DFT results

crystal & space group & case & functional & remark & result \\
\hline
Ta4IrCo & P4/mcc & neutral Co vacancy, 24-atom cell, from the pure elements & HSE06 & doubtful: it includes the strain energy of another functional's geometry & formation energy 2.65 eV \\
orthorhombic InS & Pnnm, #58 & point defect Pb$_\text{In}$, sublattice concentration 1/16 & r2SCAN & doubtful & substitution energy 1.13 eV \\
tetragonal CoIr$_3$La$_2$Si$_4$ & P$\bar{4}$m2, #115 & - & HSE06 & - & density of states within about 0.4 eV of the Fermi level 0.269 states/eV per atom \\
cinnabar-type HgO & - & point defect Pb$_\text{Hg}$, sublattice concentration 1/12 & MS-B86bl & doubtful: it includes the strain energy of another functional's geometry & substitution energy -1.07 eV \\
purple plague (Al$_2$Au) & - & point defect Zn$_\text{Al}$, sublattice concentration 1/16 & rMGGAC & - & density of states within about 0.4 eV of the Fermi level 0.293 states/eV per atom \\
tetragonal O$_5$PV & P4/nmm, #129 & free-standing 2D crystal, 2L & optB86b-vdW & - & ionization energy 7.78 eV \\
rhombohedral AuMg$_4$Pd$_3$ (11$\bar{2}$0) surface & R$\bar{3}$m, #166 & slab thickness = 4.5 Å & r2SCAN & - & surface energy 1.10 J/m2 \\
CrGaAl2 & I4/mmm & Sb substituting for Cr, 1 in 8 & r²SCAN+rVV10 & - & density of states within about 0.4 eV of the Fermi level 0.314 states/eV per atom; spin polarisation near the Fermi level -0.14 %; net spin moment of the cell 2.909 μB; largest spin moment on one atom 3.097 μB \\
tetragonal GeSe$_2$ & I$\bar{4}$2d, #122 & point defect V$_\text{Ge}^{×}$, in the germanium-rich limit, using a cell of 30 atoms & PBEsol+D3(BJ) & doubtful: it includes the strain energy of another functional's geometry & formation energy 2.38 eV \\
tetragonal CuNiSi$_2$Y (100) surface & I$\bar{4}$m2, #119 & slab thickness = 9.8 Å & PBEsol & - & work function 4.32 eV \\
triclinic ordered Sn$_{0.3125}$Ge$_{0.125}$Si$_{0.5625}$ & P1, #1 & point defect V$_\text{Si}^{×}$ (site 6 of 9), supercell size: 32 atoms, reference: pure elements & r2SCAN & doubtful & formation energy 1.81 eV \\
TiAu4 & I4/m & - & LDA (VWN) & doubtful: the average over energy may be far from the value at the Fermi level itself, and can even change the other way & density of states within about 0.2 eV of the Fermi level 0.717 states/eV per atom \\